Computed values

formula, space group, system, functional, remark, result, experiment
dicalcium nitride (11-20), No. 166, 7.2 Å film, r2SCAN+D4, doubtful: it includes the strain energy of another functional's geometry, surface energy γ 0.9 J m-2, -
BC2P, Pmm2, -, DFT-PBEsol, doubtful: the gap is so narrow that the bands may be crossed or inverted, computed energy band gap 0.1 eV, -
Ge5C, I-4m2, "(100) surface, 3.7 Å film, hydrogen-capped", DFT-PBEsol, -, ionization potential 4.2 eV, -
Cu2TlSe2, I4/mmm, "(100) surface, 7.6 Å film", WC, -, electron work function 5.0 eV, -
AlBiS3, No. 156, "nanosheet, 1 layer", HSEsol, doubtful, ionization potential 5.6 eV, -
CdZn2Se3, P3m1, "Bi substituting for Se (next to 4 Zn), 1 in 12", PBE0, doubtful, net spin magnetic moment per cell 0.000 μB; highest spin moment of any atom 0.000 μB, -
CSeZr2 (11-20), No. 166, 3.5 Å film, DFT-PBEsol, -, surface energy γ 1.7 J m-2, -
potassium iodide (001), No. 225, 7.2 Å film, HSE06@PBE, -, computed min. direct gap 4.869 eV, "bulk KI (rocksalt, Fm-3m): band gap = 6.0 eV"
Al2CuNiPt (11-20), No. 156, 8.1 Å film, DFT-PBEsol, -, electron work function 4.7 eV, -
wurtzite AlP, P63mc, "(10-10) surface, 16.7 Å film", LAK, -, EA 3.6 eV, -
Ge4Si3Sn, No. 215, -, DFT-PBEsol, -, computed E_LUMO − E_HOMO 0.198 eV; computed max. energy gap near EF 0.287 eV, -
CrN2Zr, No. 187, -, DFT-PBEsol, -, lattice parameter a 2.999 Å; lattice parameter c 5.158 Å; ρ 7.079 g/cm³; mean nearest-neighbour distance 2.128 Å; mean Cr–neighbor distance (6 nearest neighbors) 2.096 Å, -
Cd2Mg3Te6Zn, No. 8, -, DFT-PBEsol, -, atomic volume 33 Å³/atom, -
Cl2ORu, -, "Fe_Ru defect in a sheet, under -1% of biaxial strain in its plane, 11.1% Fe", DFT-PBE, "doubtful: the k-mesh, or the interpolation on it, may be too coarse", electron work function 5.9 eV, -
BGaP2, No. 160, -, PET-OMat-S (machine-learned potential), -, atomic volume 16 Å³/atom, -
Na3P2NO6, Imm2, -, DFT-HSE06, -, computed energy band gap 3.3 eV, -
Co3Ir, No. 221, -, DFT-PBE, -, atomic volume 12 Å³/atom, -
Pt3Se4Te2, No. 156, "nanosheet, 1 layer", vdW-DF-cx, -, ΔEf -0.2 eV/atom, -
β-silicon nitride (0001), -, 7.3 Å film, WC, -, EA 4.0 eV, Si3N4 (amorphous): electron affinity = 2.1 eV
CdMgSe2, No. 186, "Br_Se defect (next to 1 Cd and 3 Mg), 6.25% Br", DFT-PBE, -, lattice parameter a 4.350 Å; lattice parameter c 14.19 Å; avg. dopant–NN distance (4 neighbors) 2.950 Å; relative change in volume per atom 2.521 %, -
NaInO2, R-3m, "Pb substituting for Na, 14.3% Pb", PBE+D3(BJ), -, computed max. energy gap near EF 1.808 eV; computed E_LUMO − E_HOMO 0.000 eV, undoped NaInO2 (R-3m): band gap = 3.9 eV (powder)
HfZr3C4, Pm-3m, "neutral Zr-on-Hf antisite, 32-atom cell", DFT-PBEsol, -, mean density of states in a window of roughly ±0.4 eV centred on EF 0.154 states/eV per atom, -
Al2AsSb, No. 115, -, PBE+D3(BJ), doubtful: it includes the strain energy of another functional's geometry, mixing energy relative to AlSb and AlAs in the F-43m structure 33.93 meV per atom, -
rocksalt titanium nitride (001), -, 8.4 Å film, DFT-PBE, -, electron work function 2.7 eV, TiN (Fm-3m): work function = 3.74 eV
CsCl-type cesium iodide (110), -, 13.2 Å film, HSE06@PBE, -, EA 1.4 eV, CsI (Pm-3m): electron affinity = 0.1 eV
AlCu (11-20), No. 187, 6.9 Å film, vdW-DF-cx, -, mean density of states in a window of roughly ±0.2 eV centred on EF 0.348 states/eV per atom, -
Zn6S5Se, P-4m2, -, PET-OMAD-S (machine-learned potential), -, ΔEf -0.8 eV/atom, -
GaIn3N4 (010), No. 8, 8.6 Å film, WC, doubtful: it includes the strain energy of another functional's geometry, surface energy γ 1.4 J m-2, -
S3SeSnTi, No. 156, "Br_Se defect, 1 in 4", PBE+D3(BJ), -, substitution energy -0.7 eV, -
LaSr, No. 187, -, optB88-vdW, -, mean density of states in a window of roughly ±0.2 eV centred on EF 1.646 states/eV per atom; mean carrier speed at the Fermi energy 2.188 10⁵ m/s, -
InLa2Ni2 (100), No. 127, 15.0 Å film, DFT-r2SCAN, -, electron work function 2.5 eV, -
As3La2PPd4, No. 38, -, DFT-r2SCAN, -, ΔEf -1.0 eV/atom, -